DFT results

When an O atom (bonded to 1 In and 2 Zn; 3.77 Å from the defect) at interstitial H (charge +1; as a hydroxyl; nearest metals Zn at 2.4 Å, Zn at 2.5 Å, Zn at 2.5 Å, Zn at 2.6 Å and In at 2.7 Å) in amorphous In-Zn-O with In:Zn = 1:5 is calculated with r²SCAN (remark: not checked against measurements; a learned potential made the glass; without the cell's charged background, about 0.2 eV higher per unit of positive charge; with the core hole its sign may differ), the initial-state O 1s binding-energy shift (relative to its element's mean in the defect-free film) is -0.22 eV and the initial-state O 1s binding-energy shift (relative to the same atom without the defect) is 0.03 eV.

When an O atom (bonded to 1 In and 2 Ga; 2.31 Å from the defect) at an O vacancy (charge +2; the missing O was bonded to 1 In and 2 Ga; nearest metals Ga at 1.7 Å, Ga at 2.3 Å, In at 2.5 Å, Ga at 3.0 Å and Ga at 3.2 Å) in amorphous In-Ga oxide (In:Ga = 1:5) is calculated with r²SCAN (remark: not checked against measurements; a learned potential made the glass; without the cell's charged background, about 0.2 eV higher per unit of positive charge; with the core hole its sign may differ), the initial-state O 1s binding-energy shift (relative to its element's mean in the defect-free film) is 0.11 eV and the initial-state O 1s binding-energy shift (relative to the same atom without the defect) is 0.29 eV.

We ran r²SCAN on an O atom (bonded to 4 In; 2.79 Å from the defect) at an O vacancy holding one H (charge -1; as H on metal; the missing O was bonded to 3 In; nearest metals In at 1.8 Å, In at 2.1 Å, In at 2.7 Å, In at 3.5 Å and In at 3.6 Å) in amorphous In-Zn-O with In:Zn = 2:1 (remark: not checked against measurements; a learned potential made the glass; it may ionize in a larger cell; metals trap two of the electrons, and in HSE06 such forms are almost never as stable as charge +1; without the cell's charged background, about 0.2 eV higher per unit of positive charge; with the core hole its sign may differ) and found that its initial-state O 1s binding-energy shift (relative to its element's mean in the defect-free film) is 0.26 eV and its initial-state O 1s binding-energy shift (relative to the same atom without the defect) is 0.10 eV.

We ran r²SCAN on an O atom (bonded to 3 In; 3.79 Å from the defect) at interstitial H (charge -1; as a hydroxyl; nearest metals Zn at 2.2 Å, In at 2.3 Å, In at 2.6 Å, In at 2.8 Å and In at 3.4 Å) in amorphous In-Zn-O with In:Zn = 5:1 (remark: not checked against measurements; a learned potential made the glass; it may ionize in a larger cell; metals trap two of the electrons, and in HSE06 such forms are almost never as stable as charge +1; without the cell's charged background, about 0.2 eV higher per unit of positive charge; with the core hole its sign may differ) and found that its initial-state O 1s binding-energy shift (relative to its element's mean in the defect-free film) is 0.04 eV and its initial-state O 1s binding-energy shift (relative to the same atom without the defect) is 0.09 eV.

When an O atom (bonded to 1 In, 1 Ga and 2 Zn; 3.26 Å from the defect) at an O vacancy with one H 2.6 Å away (charge -1; as H on metal; the missing O was bonded to 2 In and 2 Zn; the metals nearest to the vacant site are Zn at 1.6 Å, In at 1.9 Å, In at 2.1 Å, Zn at 2.5 Å and Zn at 3.5 Å) in amorphous oxide with a metal composition of In:Ga:Zn = 2:1:1 is calculated with r²SCAN (remark: not checked against measurements; a learned potential made the glass; metals trap two of the electrons, and in HSE06 such forms are almost never as stable as charge +1; without the cell's charged background, about 0.2 eV higher per unit of positive charge; with the core hole its sign may differ), the initial-state O 1s binding-energy shift (relative to its element's mean in the defect-free film) is 0.07 eV and the initial-state O 1s binding-energy shift (relative to the same atom without the defect) is 0.25 eV.

We ran r²SCAN on an O atom (bonded to 2 Ga and 1 Zn; 3.55 Å from the defect) at an O vacancy holding one H (charge -1; as H on metal; the missing O was bonded to 1 In, 1 Ga and 1 Zn; nearest metals Ga at 1.5 Å, In at 1.8 Å, Zn at 2.3 Å, In at 3.4 Å and Ga at 3.6 Å) in amorphous In-Ga-Zn oxide (In:Ga:Zn = 1:4:1) (remark: not checked against measurements; a learned potential made the glass; metals trap two of the electrons, and in HSE06 such forms are almost never as stable as charge +1; without the cell's charged background, about 0.2 eV higher per unit of positive charge; with the core hole its sign may differ) and found that its initial-state O 1s binding-energy shift (relative to its element's mean in the defect-free film) is -0.17 eV and its initial-state O 1s binding-energy shift (relative to the same atom without the defect) is 0.13 eV.

When an O atom (bonded to 3 Ga; 2.83 Å from the defect) at interstitial H (charge +1; as a hydroxyl; nearest metals Ga at 2.3 Å, Ga at 2.4 Å, Ga at 2.6 Å, Zn at 2.6 Å and Ga at 3.1 Å) in amorphous Ga-Zn-O with Ga:Zn = 5:1 is calculated with r²SCAN (remark: not checked against measurements; a learned potential made the glass; without the cell's charged background, about 0.2 eV higher per unit of positive charge; with the core hole its sign may differ), the initial-state O 1s binding-energy shift (relative to its element's mean in the defect-free film) is 0.85 eV and the initial-state O 1s binding-energy shift (relative to the same atom without the defect) is 0.05 eV.

We ran r²SCAN on an O atom (bonded to 1 In, 1 Ga and 1 Zn; 3.14 Å from the defect) at an O vacancy (charge 0; the missing O was bonded to 2 In and 1 Ga; nearest metals Ga at 1.5 Å, In at 1.7 Å, In at 2.2 Å, Ga at 3.3 Å and Ga at 3.5 Å) in amorphous In-Ga-Zn oxide (In:Ga:Zn = 1:1:2) (remark: not checked against measurements; a learned potential made the glass; with the core hole its sign may differ) and found that its initial-state O 1s binding-energy shift (relative to its element's mean in the defect-free film) is -0.04 eV and its initial-state O 1s binding-energy shift (relative to the same atom without the defect) is -0.12 eV.

We ran r²SCAN on an O atom (bonded to 3 In and 1 Ga; 3.08 Å from the defect) at an O vacancy with one H 2.3 Å away (charge -1; as H on metal; the missing O was bonded to 2 In and 2 Ga; the metals nearest to the vacant site are In at 1.8 Å, Ga at 2.2 Å, In at 2.4 Å, Ga at 2.4 Å and In at 2.8 Å) in amorphous oxide with a metal composition of In:Ga:Zn = 3:2:1 (remark: not checked against measurements; a learned potential made the glass; metals trap two of the electrons, and in HSE06 such forms are almost never as stable as charge +1; without the cell's charged background, about 0.2 eV higher per unit of positive charge; with the core hole its sign may differ) and found that its initial-state O 1s binding-energy shift (relative to its element's mean in the defect-free film) is 0.20 eV and its initial-state O 1s binding-energy shift (relative to the same atom without the defect) is 0.12 eV.

We ran r²SCAN on an O atom (bonded to 2 In and 1 Ga; to 2 In, 1 Ga and 1 Zn without the defect; 2.73 Å from the defect) at an O vacancy holding two H (charge 0; as two H on metals; the missing O was bonded to 2 In, 1 Ga and 1 Zn; nearest metals In at 2.0 Å, Ga at 2.3 Å, Zn at 2.6 Å, In at 2.6 Å and Zn at 3.5 Å) in amorphous InGaZnO4 of low density (4.75 g/cm³) (remark: not checked against measurements; a learned potential made the glass; includes a lasting rearrangement of the glass; with the core hole its sign may differ) and found that its initial-state O 1s binding-energy shift (relative to its element's mean in the defect-free film) is 0.53 eV and its initial-state O 1s binding-energy shift (relative to the same atom without the defect) is 0.04 eV.

We ran r²SCAN on an O atom (bonded to 3 In and 1 Ga; 2.27 Å from the defect) at an O vacancy holding one H (charge -1; as H on metal; the missing O was bonded to 4 In; nearest metals In at 2.0 Å, In at 2.2 Å, In at 2.4 Å, In at 2.6 Å and Ga at 3.4 Å) in amorphous In-Ga-O with In:Ga = 2:1 (remark: not checked against measurements; a learned potential made the glass; it may ionize in a larger cell; metals trap two of the electrons, and in HSE06 such forms are almost never as stable as charge +1; includes a lasting rearrangement of the glass; without the cell's charged background, about 0.2 eV higher per unit of positive charge; with the core hole its sign may differ) and found that its initial-state O 1s binding-energy shift (relative to its element's mean in the defect-free film) is 0.45 eV and its initial-state O 1s binding-energy shift (relative to the same atom without the defect) is 0.82 eV.

When an O atom (neighbours Ga at 1.80 Å (which has 4 O), Ga at 1.89 Å (5 O), Ga at 1.97 Å (5 O)) in amorphous oxide with a metal composition of In:Ga:Zn = 1:2:1 (defect-free, quenched sample 8) is calculated with r²SCAN (remark: not checked against measurements; a learned potential made the glass), the initial-state O 1s binding-energy shift (relative to its element's mean in the defect-free film) is -0.05 eV.

We ran r²SCAN on an O atom (bonded to 2 In and 2 Zn; to 1 In and 3 Zn without the defect; 2.48 Å from the defect) at an O vacancy (charge 0; the missing O was bonded to 1 In and 3 Zn; nearest metals Zn at 1.7 Å, Zn at 1.8 Å, In at 2.2 Å, Zn at 2.7 Å and In at 3.0 Å) in amorphous In-Zn oxide (In:Zn = 1:2) (remark: not checked against measurements; a learned potential made the glass; it may ionize in a larger cell; includes a lasting rearrangement of the glass; with the core hole its sign may differ) and found that its initial-state O 1s binding-energy shift (relative to its element's mean in the defect-free film) is 0.18 eV and its initial-state O 1s binding-energy shift (relative to the same atom without the defect) is 0.21 eV.

When an O atom (bonded to 2 Ga and 1 Zn; 3.63 Å from the defect) at interstitial H (charge -1; as a hydroxyl; nearest metals Zn at 2.3 Å, Zn at 2.4 Å, Zn at 2.4 Å, Zn at 2.7 Å and Ga at 2.9 Å) in amorphous Ga-Zn-O with Ga:Zn = 1:2 is calculated with r²SCAN (remark: not checked against measurements; a learned potential made the glass; it may ionize in a larger cell; metals trap two of the electrons, and in HSE06 such forms are almost never as stable as charge +1; includes a lasting rearrangement of the glass; without the cell's charged background, about 0.2 eV higher per unit of positive charge; with the core hole its sign may differ), the initial-state O 1s binding-energy shift (relative to its element's mean in the defect-free film) is 0.29 eV and the initial-state O 1s binding-energy shift (relative to the same atom without the defect) is 0.24 eV.

We ran r²SCAN on an O atom (bonded to 3 Ga; to 2 Ga without the defect; 3.59 Å from the defect) at an O vacancy holding one H (charge +1; as H on metal; the missing O was bonded to 2 Ga and 1 Zn; nearest metals Zn at 1.9 Å, Ga at 2.0 Å, Ga at 3.1 Å, Zn at 3.3 Å and Zn at 3.5 Å) in amorphous Ga-Zn-O with Ga:Zn = 1:1 (remark: not checked against measurements; a learned potential made the glass; without the cell's charged background, about 0.2 eV higher per unit of positive charge; with the core hole its sign may differ) and found that its initial-state O 1s binding-energy shift (relative to its element's mean in the defect-free film) is -0.20 eV and its initial-state O 1s binding-energy shift (relative to the same atom without the defect) is 0.32 eV.

We ran r²SCAN on an O atom (bonded to 3 In; 3.86 Å from the defect) at interstitial H (charge +1; as a hydroxyl; nearest metals In at 2.5 Å, Ga at 2.6 Å, In at 2.7 Å, In at 2.7 Å and In at 2.7 Å) in amorphous oxide with a metal composition of In:Ga:Zn = 3:1:1 (remark: not checked against measurements; a learned potential made the glass; without the cell's charged background, about 0.2 eV higher per unit of positive charge; with the core hole its sign may differ) and found that its initial-state O 1s binding-energy shift (relative to its element's mean in the defect-free film) is 0.09 eV and its initial-state O 1s binding-energy shift (relative to the same atom without the defect) is 0.13 eV.

When an O atom (bonded to 1 In and 2 Ga; 2.69 Å from the defect) at an O vacancy holding one H (charge -1; as H on metal; the missing O was bonded to 3 Ga; nearest metals Ga at 1.6 Å, In at 2.2 Å, Ga at 2.3 Å, Ga at 2.9 Å and Ga at 3.4 Å) in amorphous In-Ga oxide (In:Ga = 1:2) is calculated with r²SCAN (remark: not checked against measurements; a learned potential made the glass; metals trap two of the electrons, and in HSE06 such forms are almost never as stable as charge +1; without the cell's charged background, about 0.2 eV higher per unit of positive charge; with the core hole its sign may differ), the initial-state O 1s binding-energy shift (relative to its element's mean in the defect-free film) is -0.48 eV and the initial-state O 1s binding-energy shift (relative to the same atom without the defect) is -0.02 eV.

We ran r²SCAN on an O atom (bonded to 2 Ga and 1 Zn; to 2 Ga and 2 Zn without the defect; 3.16 Å from the defect) at an O vacancy with one H 2.5 Å away (charge -1; as H on metal; the missing O was bonded to 1 Ga and 2 Zn; the metals nearest to the vacant site are Zn at 1.3 Å, Ga at 1.7 Å, Ga at 2.8 Å, Zn at 2.9 Å and Zn at 3.4 Å) in amorphous oxide with a metal composition of In:Ga:Zn = 1:3:6 (remark: not checked against measurements; a learned potential made the glass; metals trap two of the electrons, and in HSE06 such forms are almost never as stable as charge +1; without the cell's charged background, about 0.2 eV higher per unit of positive charge; with the core hole its sign may differ) and found that its initial-state O 1s binding-energy shift (relative to its element's mean in the defect-free film) is 0.05 eV and its initial-state O 1s binding-energy shift (relative to the same atom without the defect) is 0.01 eV.

When an O atom (bonded to 1 In, 1 Ga and 1 Zn; 2.62 Å from the defect) at an O vacancy (charge +2; the missing O was bonded to 1 In, 1 Ga and 2 Zn; nearest metals Ga at 1.9 Å, Zn at 2.3 Å, Zn at 2.3 Å, In at 2.8 Å and Zn at 3.4 Å) in amorphous oxide with a metal composition of In:Ga:Zn = 1:3:2 is calculated with r²SCAN (remark: not checked against measurements; a learned potential made the glass; without the cell's charged background, about 0.2 eV higher per unit of positive charge; with the core hole its sign may differ), the initial-state O 1s binding-energy shift (relative to its element's mean in the defect-free film) is -0.16 eV and the initial-state O 1s binding-energy shift (relative to the same atom without the defect) is 0.29 eV.

We ran r²SCAN on an O atom (bonded to 3 In and 1 Zn; to 4 In and 1 Zn without the defect; 3.67 Å from the defect) at interstitial H (charge +1; as a hydroxyl; nearest metals Ga at 2.3 Å, In at 2.7 Å, In at 2.7 Å, In at 2.9 Å and In at 2.9 Å) in amorphous In-Ga-Zn oxide (In:Ga:Zn = 3:1:2) (remark: not checked against measurements; a learned potential made the glass; includes a lasting rearrangement of the glass; without the cell's charged background, about 0.2 eV higher per unit of positive charge; with the core hole its sign may differ) and found that its initial-state O 1s binding-energy shift (relative to its element's mean in the defect-free film) is -0.43 eV and its initial-state O 1s binding-energy shift (relative to the same atom without the defect) is -0.09 eV.

We ran r²SCAN on an O atom (bonded to 3 In; 3.48 Å from the defect) at interstitial H (charge -1; as a hydroxyl; nearest metals In at 2.5 Å, In at 2.6 Å, In at 2.8 Å, In at 2.8 Å and In at 3.0 Å) in In2O3 (amorphous) (remark: not checked against measurements; a learned potential made the glass; it may ionize in a larger cell; metals trap two of the electrons, and in HSE06 such forms are almost never as stable as charge +1; includes a lasting rearrangement of the glass; without the cell's charged background, about 0.2 eV higher per unit of positive charge; with the core hole its sign may differ) and found that its initial-state O 1s binding-energy shift (relative to its element's mean in the defect-free film) is -0.18 eV and its initial-state O 1s binding-energy shift (relative to the same atom without the defect) is 0.22 eV.

We ran r²SCAN on an O atom (bonded to 3 In and 1 Ga; to 3 In without the defect; 2.71 Å from the defect) at interstitial H (charge +1; as a hydroxyl; nearest metals Zn at 2.3 Å, Ga at 2.5 Å, Ga at 2.6 Å, In at 2.6 Å and In at 2.9 Å) in amorphous oxide with a metal composition of In:Ga:Zn = 2:1:3 (remark: not checked against measurements; a learned potential made the glass; without the cell's charged background, about 0.2 eV higher per unit of positive charge; with the core hole its sign may differ) and found that its initial-state O 1s binding-energy shift (relative to its element's mean in the defect-free film) is 0.16 eV and its initial-state O 1s binding-energy shift (relative to the same atom without the defect) is 0.20 eV.

We ran r²SCAN on an O atom (neighbours Ga at 1.84 Å (which has 4 O), In at 2.07 Å (5 O), In at 2.24 Å (6 O)) in amorphous In-Ga-O with In:Ga = 1:1 (defect-free, quenched sample 6) (remark: not checked against measurements; a learned potential made the glass) and found that its initial-state O 1s binding-energy shift (relative to its element's mean in the defect-free film) is 0.05 eV.

When an O atom (bonded to 3 In; 3.74 Å from the defect) at interstitial H (charge -1; as a hydroxyl; nearest metals In at 2.3 Å, Zn at 2.5 Å, In at 2.5 Å, In at 2.7 Å and Zn at 3.0 Å) in amorphous oxide with a metal composition of In:Ga:Zn = 5:1:3 is calculated with r²SCAN (remark: not checked against measurements; a learned potential made the glass; metals trap two of the electrons, and in HSE06 such forms are almost never as stable as charge +1; includes a lasting rearrangement of the glass; without the cell's charged background, about 0.2 eV higher per unit of positive charge; with the core hole its sign may differ), the initial-state O 1s binding-energy shift (relative to its element's mean in the defect-free film) is -0.20 eV and the initial-state O 1s binding-energy shift (relative to the same atom without the defect) is -0.04 eV.

We ran r²SCAN on an O atom (bonded to 2 Ga and 2 Zn; 3.24 Å from the defect) at interstitial H (charge +1; as a hydroxyl; nearest metals Zn at 2.3 Å, Ga at 2.4 Å, Zn at 2.8 Å, Ga at 3.0 Å and Ga at 3.1 Å) in amorphous Ga-Zn-O with Ga:Zn = 2:1 (remark: not checked against measurements; a learned potential made the glass; without the cell's charged background, about 0.2 eV higher per unit of positive charge; with the core hole its sign may differ) and found that its initial-state O 1s binding-energy shift (relative to its element's mean in the defect-free film) is 0.47 eV and its initial-state O 1s binding-energy shift (relative to the same atom without the defect) is 0.15 eV.

When an O atom (bonded to 3 In and 1 Zn; 3.64 Å from the defect) at an O vacancy (charge +2; the missing O was bonded to 2 In and 1 Ga; nearest metals Ga at 2.2 Å, In at 2.3 Å, In at 2.4 Å, Zn at 3.0 Å and In at 3.0 Å) in amorphous oxide with a metal composition of In:Ga:Zn = 4:1:1 is calculated with r²SCAN (remark: not checked against measurements; a learned potential made the glass; includes a lasting rearrangement of the glass; without the cell's charged background, about 0.2 eV higher per unit of positive charge; with the core hole its sign may differ), the initial-state O 1s binding-energy shift (relative to its element's mean in the defect-free film) is 0.27 eV and the initial-state O 1s binding-energy shift (relative to the same atom without the defect) is -0.07 eV.

When an O atom (bonded to 3 In and 1 Zn; to 2 In and 1 Zn without the defect; 3.98 Å from the defect) at interstitial H (charge +1; as a hydroxyl; nearest metals Ga at 2.4 Å, In at 2.5 Å, Ga at 2.5 Å, Ga at 2.8 Å and Ga at 3.0 Å) in amorphous In-Ga-Zn oxide (In:Ga:Zn = 2:3:1) is calculated with r²SCAN (remark: not checked against measurements; a learned potential made the glass; includes a lasting rearrangement of the glass; without the cell's charged background, about 0.2 eV higher per unit of positive charge; with the core hole its sign may differ), the initial-state O 1s binding-energy shift (relative to its element's mean in the defect-free film) is 0.80 eV and the initial-state O 1s binding-energy shift (relative to the same atom without the defect) is 0.48 eV.

We ran r²SCAN on an O atom (bonded to 4 Zn; 2.91 Å from the defect) at interstitial H (charge +1; as a hydroxyl; nearest metals Zn at 2.5 Å, Zn at 2.6 Å, Zn at 2.6 Å, Zn at 2.7 Å and Zn at 2.7 Å) in amorphous Ga-Zn-O with Ga:Zn = 1:5 (remark: not checked against measurements; a learned potential made the glass; includes a lasting rearrangement of the glass; without the cell's charged background, about 0.2 eV higher per unit of positive charge; with the core hole its sign may differ) and found that its initial-state O 1s binding-energy shift (relative to its element's mean in the defect-free film) is 0.29 eV and its initial-state O 1s binding-energy shift (relative to the same atom without the defect) is 0.32 eV.

When an O atom (neighbours Zn at 2.04 Å (which has 4 O), Zn at 2.05 Å (4 O), Zn at 2.07 Å (4 O), In at 2.07 Å (4 O); 2.31 Å from the defect) at an O vacancy (charge +2; the missing O was bonded to 2 In and 2 Zn; nearest metals In at 2.1 Å, In at 2.2 Å, Zn at 2.4 Å, Zn at 2.7 Å and Zn at 3.3 Å) in amorphous In-Zn oxide (In:Zn = 1:1) is calculated with r²SCAN (remark: not checked against measurements; a learned potential made the glass; without the cell's charged background, about 0.2 eV higher per unit of positive charge; with the core hole its sign may differ), the initial-state O 1s binding-energy shift (relative to its element's mean in the defect-free film) is 0.53 eV and the initial-state O 1s binding-energy shift (relative to the same atom without the defect) is 0.61 eV.

When an O atom (bonded to 2 Ga and 2 Zn; 3.45 Å from the defect) at an O vacancy holding two H (charge +2; as one H on metal and a hydroxyl; the missing O was bonded to 2 In and 1 Zn; nearest metals In at 1.8 Å, Zn at 2.5 Å, Zn at 2.7 Å, In at 2.8 Å and Zn at 3.2 Å) in amorphous oxide with a metal composition of In:Ga:Zn = 2:1:2 is calculated with r²SCAN (remark: not checked against measurements; a learned potential made the glass; the structure isn't a minimum in HSE06; includes a lasting rearrangement of the glass; without the cell's charged background, about 0.2 eV higher per unit of positive charge; with the core hole its sign may differ), the initial-state O 1s binding-energy shift (relative to its element's mean in the defect-free film) is 0.52 eV and the initial-state O 1s binding-energy shift (relative to the same atom without the defect) is 0.36 eV.

We ran r²SCAN on an O atom (bonded to 2 In, 1 Ga and 1 Zn; 2.85 Å from the defect) at an O vacancy holding two H (charge 0; as two H on metals; the missing O was bonded to 2 In and 2 Zn; nearest metals In at 2.0 Å, Zn at 2.1 Å, Zn at 2.2 Å, In at 2.9 Å and Ga at 3.1 Å) in amorphous oxide with a metal composition of In:Ga:Zn = 1:1:4 (remark: not checked against measurements; a learned potential made the glass; with the core hole its sign may differ) and found that its initial-state O 1s binding-energy shift (relative to its element's mean in the defect-free film) is 0.07 eV and its initial-state O 1s binding-energy shift (relative to the same atom without the defect) is 0.06 eV.

We ran r²SCAN on an O atom (bonded to 1 In, 2 Ga and 1 Zn; 2.67 Å from the defect) at an O vacancy (charge 0; the missing O was bonded to 1 In, 1 Ga and 2 Zn; nearest metals Ga at 1.5 Å, Zn at 1.7 Å, Zn at 2.1 Å, In at 2.4 Å and Zn at 3.4 Å) in amorphous In-Ga-Zn oxide (In:Ga:Zn = 4:2:3) (remark: not checked against measurements; a learned potential made the glass; with the core hole its sign may differ) and found that its initial-state O 1s binding-energy shift (relative to its element's mean in the defect-free film) is 0.10 eV and its initial-state O 1s binding-energy shift (relative to the same atom without the defect) is 0.09 eV.